Simulation summary

According to r2SCAN, RhTa$_{2}$O$_{6}$ (P4$_{2}$/mnm) has a mass density of 8.78 g/cc, a signed distance to the hull of all other phases (positive above) of 110 meV/atom and an E$_{coh}$ of 6.73 eV/atom.

According to r2SCAN+D4, Bi2O3 (P2/c) (orbitals: Bi O) has a Bi p contribution to the monolayer conduction band minimum of 62 %, a proportion of oxygen s states at the bottom of the conduction band of a free-standing single layer of 4 % and an O p contribution to the monolayer conduction band minimum of 13 %.

According to r2SCAN, Hf$_{12}$TlC$_{8}$Sb$_{8}$ (R$\bar{3}$m) has a net magnetization of 0.00 μ_B/atom.

According to r2SCAN, Ba$_{3}$MgSi$_{2}$O$_{8}$ (P$\bar{3}$) has a heat of formation of -3.23 eV/atom.

According to r2SCAN, SnB4O7 (Pmn21) has an equilibrium crystal shape (ECS) flatness of 1.12, a fractional area of the dominant set of symmetry-equivalent faces on the Wulff polyhedron of 36 %, a mean specific surface energy of the Wulff polyhedron of 0.66 J m⁻² and a formation energy of a 5 nm nanoparticle of -2.319 eV/atom.

At the the study of adsorption in HSE06 (starting from r2SCAN+rVV10's structures) level, a (100)-oriented RhSbS surface (P2$_{1}$3) (slab: large) shows an adsorption energy E$_{ads}$ of CO calculated with the HSE06 hybrid functional of -1.63 eV.

At the r2SCANh level, CuMg$_{22}$InMo$_{8}$N$_{32}$ (Cm) shows a calculated E$_{g}$ of 2.24 eV.

According to r2SCAN+rVV10, CaSc$_{2}$HfTe$_{6}$ (P$\bar{3}$1m) has a net magnetization of 0.00 μ_B/atom.

According to r2SCAN, Be$_{2}$GeSi$_{5}$As$_{4}$ (Cm) has a cell volume per atom of 19.6 Å³ per atom.

At the r2SCAN level, CaLaAlSi (Amm2) shows a bulk modulus of 53 GPa.

According to r2SCAN+U, Sr$_{17}$Ti$_{14}$O$_{45}$ (Pmm2) has a heat of formation of -3.40 eV/atom.

At the G0W0 from r2SCAN, before the exciton level, beta-calcium tetraborate shows a calculated E$_{g}$ (G0W0, no excitonic correction) of 10.65 eV.

According to HSE06, NaBiNiWO$_{6}$ (R3) has a net magnetization of 0.00 μ_B/atom.

According to HSE06, HfZr$_{2}$N$_{4}$ (Cmcm) has a calculated smallest direct gap of 0.97 eV and a calculated SOC-corrected band gap of 0.72 eV.

According to r2SCAN, with faces that a learned potential relaxed and DFT didn't, KLiRh$_{2}$Pb$_{5}$ (I4/mcm) (face: (0 0 1)) has an energy of formation of a 5 nm nanocrystal based on surface slabs optimised with an ML potential instead of DFT of -0.081 eV/atom.

According to r2SCAN+rVV10, ZnAl$_{6}$As$_{4}$Se$_{2}$S$_{2}$ (I$\bar{4}$m2) has a mass density of 3.64 g/cc and an E$_{coh}$ of 4.00 eV/atom.

At the r2SCAN level, PrRu2Si2 (Fddd) shows a cell volume per atom of 18.6 Å³ per atom.

At the r2SCAN level, a (102)-oriented Li$_{6}$Zn$_{3}$Ga$_{2}$WS$_{12}$ surface (P222) (remark: perhaps lowered by a distortion) shows a surface energy per unit area of 0.44 J m⁻².

At the HSE06 level, Sr$_{3}$Th$_{2}$Sn$_{2}$As$_{6}$ (R$\bar{3}$m) shows a calculated E$_{g}$ of 0.12 eV.

According to r2SCAN, the (01-13) surface of BaLa2NiS2 (P-3m1) (no spin) has a surface energy per unit area of 0.65 J m⁻².

At the HSE06 level, BeB$_{12}$H$_{12}$ (C2/c) shows a calculated E$_{g}$ of 6.90 eV.

According to r2SCAN, a (10$\bar{1}$2)-oriented TiTaN$_{2}$ surface (P6$_{3}$/mmc) has a surface energy per unit area of 2.02 J m⁻².

At the r2SCAN+rVV10 level, CdI2-type titanium(IV) telluride shows a G-modulus of 20 GPa and a Young's modulus E of 50 GPa.

According to learned potential, on a structure that it relaxed and DFT didn't, a (0001)-oriented NiGa surface (P6/mmm) has a MLIP adsorption energy of CO at the MLIP-relaxed geometry, without DFT relaxation of -1.49 eV.